When BaH5RhSr in Imm2 is calculated with r2SCAN, the heat of formation is -0.64 eV/atom.

When Al2LaO6Sc in P4/mmm (shear strain of +2.25% between the [100] and [001] directions) is calculated with mBJ, the calculated electronic band gap is 2.68 eV.

When C5N4 in R3c is calculated with mBJ, the CBM effective mass is 4.38 m₀.

When Be3CdHg3S7 in R3m is calculated with PET-OMAD-S (machine-learned potential), the volume per atom is 20.0 Å3/atom.

We ran TM on Sc5Tl3 in P4/mmm (remark: doubtful: it includes the strain energy of another functional's geometry) and found that its heat of formation is -0.26 eV/atom.

When NbIr8 in I4/mmm is calculated with GFN1-xTB (tight binding), the shear modulus (VRH average) is 104.0 GPa, the aggregate Young's modulus Y (VRH) is 266.4 GPa, the elastic stiffness coefficient c11 is 361.0 GPa, the elastic stiffness coefficient c12 is 99.09 GPa, the elastic stiffness coefficient c13 is 140.4 GPa and the elastic stiffness coefficient c33 is 339.6 GPa.

When As4O7S in P-1 (external pressure of 4.5 GPa) is calculated with rev-vdW-DF2, the calculated minimum vertical band gap is 2.161 eV.

We ran PBEsol on O6ScTaTi in P-31c and found that its volume per atom is 11.3 Å3/atom.

When HfPtSSe3 in Pm is calculated with QSGW, the calculated electronic band gap is 1.15 eV.

When SiO2 (silica) in P6322 (-0.8% [11-20] uniaxial strain) is calculated with TASK, the CBM effective mass is 0.59 m₀. Measurements on SiO2 (amorphous) find an electron mass of 0.5 m_e (film, tunnelling effective mass, thermally grown thin oxide, Fowler-Nordheim tunnelling).

We ran HSE06 on CGaTi2 in R3m (+1% [1-100] uniaxial strain) and found that its calculated electronic band gap is 0.00 eV.

We ran LDA on Cr7Ge in Pm-3 and found that its mean density of states in a window of roughly ±0.2 eV centred on EF is 0.952 states/eV per atom.

When Rb2TeCl4Br2 in I4/mmm is calculated with PBEsol, the harmonic average of the effective mass of holes over crystal directions is 1.266 m₀.

When NaBaCdAs in P4/nmm is calculated with PBEsol, the volumetric mass density is 5.019 g/cm^3, the mean nearest-neighbour distance is 3.265 angstrom, the length of lattice vector a is 5.390 angstrom, the c-axis length is 7.919 angstrom and the ⟨dNN⟩ (As site, 8-fold coordination) is 3.198 angstrom.

When CrO6Sr2Ta in P4/mbm (FM ordering) is calculated with TASK, the maximum site-projected spin moment is 2.925 μB.

We ran HSE06 on AuInS2 in P42/m (+0.5% biaxial strain parallel to (001)) and found that its volume per atom is 34.8 Å3/atom.

When N4SnTiV in Cmc21 is calculated with WC, the calculated electronic band gap is 0.00 eV.

We ran AM05 on Au6Si in P4/mmm and found that its bulk modulus K is 155 GPa.

When Cl6K2LiTi in P-3m1 is calculated with PBEsol0, the maximum site-projected spin moment is 0.860 μB.

We ran PBE0-1/3 on BiCa2S5Sc in Cmc21 (external pressure of 6 GPa) and found that its calculated electronic band gap is 3.89 eV.

We ran PBEsol on Ag3PS4 (silver thiophosphate) in P-43m and found that its shear modulus (VRH average) is 14.61 GPa, its aggregate Young's modulus Y (VRH) is 40.80 GPa, its elastic stiffness coefficient c11 is 79.28 GPa, its elastic stiffness coefficient c12 is 59.15 GPa, its elastic stiffness coefficient c44 is 18.75 GPa and its Voigt-Reuss-Hill Poisson ratio ν_VRH is 0.397.

We ran SCAN on AuInSn in P4mm (external pressure of 4 GPa) and found that its calculated electronic band gap is 0.00 eV.

When RbIn2GaI4 in P2/m is calculated with LDA, the volume per atom is 37.8 Å3/atom.

When SrCdH4F8 in F222 is calculated with HSE06, the volume per atom is 11.6 Å3/atom.